DFT results

Task: estimate the DFT-PBEsol result for Co3Ni3Cu in Cm.
Answer: mean density of states in a window of roughly ±0.2 eV centred on EF 1.060 states/eV per atom, near-EF spin polarization -69.69 % and maximum spin magnetic moment on a single atom 1.686 Bohr magnetons

Task: estimate the DFT-PBEsol result for Fe6IrSi in R-3m (constrained to the Fe6IrGa lattice).
Answer: mean density of states in a window of roughly ±0.2 eV centred on EF 0.811 states/eV per atom, near-EF spin polarization -25.28 %, modulus of rigidity (Hill average) 70.73 GPa, isotropic Young's modulus in the Voigt–Reuss–Hill (VRH) scheme 188.5 GPa, single-crystal elastic constant C11 317.2 GPa and single-crystal elastic constant C12 126.4 GPa

Q: What does DFT-HSE06 give for EuGe2-type barium disilicide (uniaxial ε_[1-100] = -3%, ε⊥ = 0)?
A: The mean density of states in a window of roughly ±0.2 eV centred on EF is 0.214 states/eV per atom and the mean Fermi velocity ⟨vF⟩ is 6.728 10⁵ m/s.

Task: estimate the DFT-PBEsol result for Fe3Zn in Fm-3m.
Answer: mean density of states in a window of roughly ±0.2 eV centred on EF 1.037 states/eV per atom, mean Fermi velocity ⟨vF⟩ 2.039 10⁵ m/s, near-EF spin polarization -57.11 % and maximum spin magnetic moment on a single atom 2.306 Bohr magnetons

Task: estimate the DFT-r2SCAN result for LaMnSb2 in P4/nmm.
Answer: mean density of states in a window of roughly ±0.2 eV centred on EF 0.708 states/eV per atom and maximum spin magnetic moment on a single atom 4.146 Bohr magnetons

Task: estimate the BLYP result for PtAg in Fd-3m (remark: doubtful).
Answer: mean density of states in a window of roughly ±0.2 eV centred on EF 0.493 states/eV per atom

Q: What does DFT-PBEsol give for LaPt2Zn2 in P4/mmm?
A: The mean density of states in a window of roughly ±0.2 eV centred on EF is 0.482 states/eV per atom.

Task: estimate the rev-vdW-DF2 result for VSTe in R-3m.
Answer: mean density of states in a window of roughly ±0.2 eV centred on EF 0.602 states/eV per atom, near-EF spin polarization 0.92 % and maximum spin magnetic moment on a single atom 0.879 Bohr magnetons

Q: What does optB88-vdW give for Tl2Sc2Bi2S in I4/mmm?
A: The mean density of states in a window of roughly ±0.2 eV centred on EF is 0.226 states/eV per atom.

Task: estimate the WC result for SrMg2Hg2 in I4/mmm.
Answer: mean density of states in a window of roughly ±0.2 eV centred on EF 0.546 states/eV per atom

Task: estimate the DFT-PBEsol result for CrMoC2 in P-6m2.
Answer: mean density of states in a window of roughly ±0.2 eV centred on EF 0.264 states/eV per atom, mean Fermi velocity ⟨vF⟩ 4.306 10⁵ m/s, modulus of rigidity (Hill average) 247.6 GPa, isotropic Young's modulus in the Voigt–Reuss–Hill (VRH) scheme 605.7 GPa, single-crystal elastic constant C11 625.6 GPa and single-crystal elastic constant C12 214.9 GPa

Task: estimate the optB88-vdW+SOC result for LaCoZn3 in Pm-3m (at 10 GPa).
Answer: mean density of states in a window of roughly ±0.2 eV centred on EF 0.758 states/eV per atom and maximum spin magnetic moment on a single atom 0.001 Bohr magnetons

Task: estimate the DFT-r2SCAN result for InAlPSb in P21/m (+1% biaxial strain in the (001) plane).
Answer: mean density of states in a window of roughly ±0.2 eV centred on EF 0.285 states/eV per atom, E(ε) − E(0) 1.203 meV/atom and avg. in-plane stress (+ = tension) 0.865 GPa

Q: What does DFT-PBEsol give for Ti3Au2In in P4/mmm (at 8 GPa)?
A: The mean density of states in a window of roughly ±0.2 eV centred on EF is 1.103 states/eV per atom.

Task: estimate the DFT (LDA) result for VCo3 in Pm-3m (under biaxial strain of +2% in the (111) plane).
Answer: mean density of states in a window of roughly ±0.2 eV centred on EF 0.844 states/eV per atom, mean Fermi velocity ⟨vF⟩ 2.830 10⁵ m/s, E(ε) − E(0) 16.51 meV/atom and avg. in-plane stress (+ = tension) 12.20 GPa

Task: estimate the DFT-PBEsol result for MnPt3Co2 in Pmm2 (remark: doubtful).
Answer: mean density of states in a window of roughly ±0.2 eV centred on EF 1.265 states/eV per atom and near-EF spin polarization -20.18 %